Calculated properties

Ag2 Mg2 Pd3 (R-3m) | r²SCAN | resistivity times mean free path along worst axis: 15.4 ×10⁻¹⁶ Ω m²
WRh5Ga4 (P4/mmm) | r²SCAN | resistivity times mean free path along worst axis: 16.5 ×10⁻¹⁶ Ω m²
Ag7 Se2 Te2 (Cm) | r²SCAN | resistivity times mean free path along worst axis: 108 ×10⁻¹⁶ Ω m²
RhIr (R-3m) | r²SCAN | resistivity times mean free path along worst axis: 4.00 ×10⁻¹⁶ Ω m²
Fe1 Si1 Ta4 (P4/mcc) | r²SCAN | resistivity times mean free path along worst axis: 30.1 ×10⁻¹⁶ Ω m²
Ag1 Mn1 Se4 Zn2 (I-42m) | r²SCAN | resistivity times mean free path along worst axis: 60.7 ×10⁻¹⁶ Ω m² | spin polarisation of current: 100 %
Au3 Pd8 (C2/m) | r²SCAN | resistivity times mean free path along worst axis: 12.1 ×10⁻¹⁶ Ω m² | spin polarisation of current: 33 %
Pb3 Te1 Zr5 (P63/mcm) | r²SCAN | resistivity times mean free path along worst axis: 55.0 ×10⁻¹⁶ Ω m²
Ca2 In7 Mg12 (P-3) | r²SCAN | resistivity times mean free path along worst axis: 32.9 ×10⁻¹⁶ Ω m²
Ga1 In2 Pd8 (Immm) | r²SCAN | resistivity times mean free path along worst axis: 20.2 ×10⁻¹⁶ Ω m²
Ir1 Rh2 Sn4 (C2/m) | r²SCAN | resistivity times mean free path along worst axis: 42.4 ×10⁻¹⁶ Ω m²
Fe4 Pt5 (I4/mmm) | r²SCAN | resistivity times mean free path along worst axis: 13.5 ×10⁻¹⁶ Ω m² | spin polarisation of current: 67 %
Al5 Co1 Ni4 (P4/mmm) | r²SCAN | resistivity times mean free path along worst axis: 12.2 ×10⁻¹⁶ Ω m² | spin polarisation of current: 24 %
Al1 Cr1 V4 (P2/m) | r²SCAN | resistivity times mean free path along worst axis: 21.0 ×10⁻¹⁶ Ω m²
LaNiRh4Sn2 (R-3m) | r²SCAN | resistivity times mean free path along worst axis: 65.5 ×10⁻¹⁶ Ω m²
O7 Sr3 Ta1 Ti1 (Imm2) | r2SCAN+U | resistivity times mean free path along worst axis: 845 ×10⁻¹⁶ Ω m² | spin polarisation of current: 35 %
Ga2 Mg4 Sr1 (Cmmm) | r²SCAN | resistivity times mean free path along worst axis: 15.7 ×10⁻¹⁶ Ω m²
Cu2 Si1 Te4 (P-42m) | r2SCAN+rVV10 | resistivity times mean free path along worst axis: 20.8 ×10⁻¹⁶ Ω m²
Ba4 Mg1 Sr1 (P4/mmm) | r²SCAN | resistivity times mean free path along worst axis: 75.1 ×10⁻¹⁶ Ω m² | spin polarisation of current: 8 %
In3 Ir1 Pd2 (Cmmm) | r²SCAN | resistivity times mean free path along worst axis: 15.9 ×10⁻¹⁶ Ω m²
Ge3 Rh4 Ti1 Y2 (P-4m2) | r²SCAN | resistivity times mean free path along worst axis: 40.6 ×10⁻¹⁶ Ω m²
CaMg2Au2 (I4/mmm) | r²SCAN | resistivity times mean free path along worst axis: 12.6 ×10⁻¹⁶ Ω m²
Ga1 In2 Mg5 (I4/mmm) | r²SCAN | resistivity times mean free path along worst axis: 12.4 ×10⁻¹⁶ Ω m²
Ga1 Mg1 (Pmma) | r²SCAN | resistivity times mean free path along worst axis: 9.41 ×10⁻¹⁶ Ω m²
Al4 Au1 Pt1 Sr2 (Amm2) | r²SCAN | resistivity times mean free path along worst axis: 20.6 ×10⁻¹⁶ Ω m²
Bi1 Ga3 In3 (R-3) | r²SCAN | resistivity times mean free path along worst axis: 13.8 ×10⁻¹⁶ Ω m²
La2 Sr1 (P-3m1) | r²SCAN | resistivity times mean free path along worst axis: 44.4 ×10⁻¹⁶ Ω m²
Cu1 Hf2 In1 (I4/mmm) | r²SCAN | resistivity times mean free path along worst axis: 28.8 ×10⁻¹⁶ Ω m²
Ag9 Ba1 Pd3 (C2/m) | r²SCAN | resistivity times mean free path along worst axis: 18.7 ×10⁻¹⁶ Ω m²
Al2 Au1 Ti5 (I4/mmm) | r²SCAN | resistivity times mean free path along worst axis: 69.3 ×10⁻¹⁶ Ω m²
Sc2CBi (P63/mmc) | r²SCAN | resistivity times mean free path along worst axis: 143 ×10⁻¹⁶ Ω m²
BaAuBi (I41md) | r2SCAN+rVV10 | resistivity times mean free path along worst axis: 169 ×10⁻¹⁶ Ω m²